Computed values

With BEEF-vdW, we obtain for Ba5Se4Te in Immm, orthorhombic (remark: doubtful: it includes the strain energy of another functional's geometry) a formation energy per atom of -2.08 eV/atom. Calculations on Zr on the Hf site (Zr_Hf) in HfPd4Al3 in R-3m, rhombohedral (1 out of 4) with BEEF-vdW yield a ΔE_sub of 0.05 eV. Calculations on the (10-10) face of Sc4CoPd2Zn in R-3m, rhombohedral (d_slab = 4.0 Å) with DFT-HSE06 yield a calculated E_gap of 0.00 eV. Calculations on Cd on the Ca site (Cd_Ca) in Ca2MnPd3As4 in P-4m2, tetragonal (1 out of 8) with DFT-r2SCAN yield a unit cell dimension a of 4.171 Å, a cell parameter along the c axis of 10.95 Å, an average distance from the dopant site to its 16 nearest neighbors of 3.294 Å and a relative change in mean atomic volume of -0.718 %. Calculations on Zr substituting for V in VFe4AlSi2 in R-3m (1 in 4) with DFT-PBEsol yield a ΔE_sub of 1.06 eV. Calculations on the (11-20) face of V4C2PS in P-6m2, hexagonal (d_slab = 4.6 Å) with DFT-HSE06 (remark: doubtful: it includes the strain energy of another functional's geometry) yield a surface energy σ of 2.22 J m⁻². Calculations on a neutral O vacancy (2-fold site) in K3Mn2O8 in R-3m (26-atom cell, from the pure elements) with DFT-PBEsol yield a formation energy of 2.78 eV. Calculations on the (010) face of BiAs3Se6 in P21/m, monoclinic (d_slab = 3.8 Å) with DFT-PBEsol yield an ionization energy of 5.35 eV. With DFT-PBEsol, we obtain for the (110) face of SrMg2CrN4 in Pmn21, orthorhombic (d_slab = 8.8 Å) a surface energy σ of 1.05 J m⁻². Calculations on substitutional In (In_Fe) in Fe in I4/mmm, tetragonal (1 out of 36) with DFT-PBEsol (remark: doubtful: the cells may be in different spin or electronic states, so their differences needn't come from the stated change) yield a unit cell dimension a of 2.454 Å, a cell parameter along the c axis of 3.456 Å and a relative change in mean atomic volume of 5.458 %. With SevenNet-l3i5 (machine-learned potential), we obtain for the (110) surface of ZrRhZnIn in F-43m (9.1 Å film) a surface energy σ of 0.72 J m⁻². Calculations on Si2CSn in P2/m, monoclinic with DFT-r2SCAN yield a formation energy per atom of 0.44 eV/atom.